1. W2TiSi2C5 [R3m, No. 160], B-on-C substitution (B_C) (site 3 of 5), 1 out of 20: PBEsol density of states N(E) averaged over approximately EF ± 0.4 eV 0.396 states/eV per atom
2. HfAgZn14 [Amm2]: optB88-vdW density of states N(E) averaged over approximately EF ± 0.4 eV 0.295 states/eV per atom
3. D024 TiPt3 [P63/mmc]: r2SCAN+rVV10 density of states N(E) averaged over approximately EF ± 0.4 eV 0.494 states/eV per atom
4. VWC2 [P4/mmm]: rMS-RPBEl density of states N(E) averaged over approximately EF ± 0.4 eV 0.548 states/eV per atom
5. Ta2NbNi3Al6 [Cm, No. 8], neutral Nb-on-Al antisite defect (Nb_Al) (site 1 of 6), supercell size: 36 atoms: HSE06 density of states N(E) averaged over approximately EF ± 0.4 eV 0.441 states/eV per atom
6. Ta2Ti3C5 [R-3m, No. 166], neutral vacancy on the C sublattice (V_C) (next to 6 Ti), supercell size: 40 atoms: r2SCAN density of states N(E) averaged over approximately EF ± 0.4 eV 0.267 states/eV per atom
7. D019 Ti3In [P6_3/mmc, No. 194], Si-on-In substitution (Si_In), 1 out of 6: PBEsol density of states N(E) averaged over approximately EF ± 0.4 eV 1.154 states/eV per atom
8. Ta3Ni [Pm-3n, No. 223], neutral N interstitial (N_i), supercell size: 32 atoms: HSE12 density of states N(E) averaged over approximately EF ± 0.4 eV 0.586 states/eV per atom
9. TiTaWRu [P4mm], Hf substituting for Ti, 1 in 8: PBEsol density of states N(E) averaged over approximately EF ± 0.4 eV 0.573 states/eV per atom
10. TiFeP [P-62m, No. 189]: mBEEF density of states N(E) averaged over approximately EF ± 0.4 eV 0.616 states/eV per atom
11. Rb2LiCdF6 [Fm-3m, No. 225], Mg-on-Li substitution (Mg_Li), 1 out of 4: PBEsol density of states N(E) averaged over approximately EF ± 0.4 eV 0.574 states/eV per atom
12. Cu3BiS4 [Pmn2_1, No. 31], Sb-on-Bi substitution (Sb_Bi), 1 out of 4: r2SCAN+D3(BJ)-ATM density of states N(E) averaged over approximately EF ± 0.4 eV 0.564 states/eV per atom
13. Zr3Nb2CN4 [Cm, No. 8], W-on-Nb substitution (W_Nb) (next to 3 C and 3 N), 1 out of 6: LDA density of states N(E) averaged over approximately EF ± 0.4 eV 0.332 states/eV per atom
14. Ti2Ni [Fd-3m, No. 227], Lu-on-Ti substitution (Lu_Ti) (14-fold site), 1 out of 16: N12 density of states N(E) averaged over approximately EF ± 0.4 eV 1.547 states/eV per atom
15. MgSc3Ni8 [Cm], Cu substituting for Ni (site 1 of 4), 1 in 24: PBEsol density of states N(E) averaged over approximately EF ± 0.4 eV 0.815 states/eV per atom
16. Sc3Rh4Ga [R-3m], Cd substituting for Ga, 1 in 4: HSE06 density of states N(E) averaged over approximately EF ± 0.4 eV 0.204 states/eV per atom
17. Hf2Cu2GeSiSb2 [P-4m2, No. 115]: LDA+SOC density of states N(E) averaged over approximately EF ± 0.4 eV 0.255 states/eV per atom
18. HfZr3Bi4 [Pmmn], Ta substituting for Hf, 1 in 4: BEEF-vdW density of states N(E) averaged over approximately EF ± 0.4 eV 0.611 states/eV per atom
19. LaRh2B2N [I4/mmm], neutral Rh vacancy, 30-atom cell: r2SCAN density of states N(E) averaged over approximately EF ± 0.4 eV 0.238 states/eV per atom
20. UReB3 [P6_3/mmc, No. 194]: PBEsol density of states N(E) averaged over approximately EF ± 0.4 eV 0.742 states/eV per atom
21. InCu2Ga [P4/mmm]: HSE06 density of states N(E) averaged over approximately EF ± 0.4 eV 0.268 states/eV per atom
22. PtCu2Al2 [P3m1], neutral Al vacancy (8-fold site), 30-atom cell: PBEsol density of states N(E) averaged over approximately EF ± 0.4 eV 0.352 states/eV per atom
23. MnGaGe [P4/nmm, No. 129], Zn-on-Ga substitution (Zn_Ga), 1 out of 8: BEEF-vdW density of states N(E) averaged over approximately EF ± 0.4 eV 0.518 states/eV per atom, electron spin polarization in an energy window around EF 6.28 %, net spin magnetization integrated over the cell 17.73 μB, largest atomic spin magnetic moment 2.372 μB
24. pentaniobium trisilicide [Fmmm, No. 69], Cr-on-Si substitution (Cr_Si) (9-fold site), 1 out of 12: HSE12s density of states N(E) averaged over approximately EF ± 0.4 eV 0.316 states/eV per atom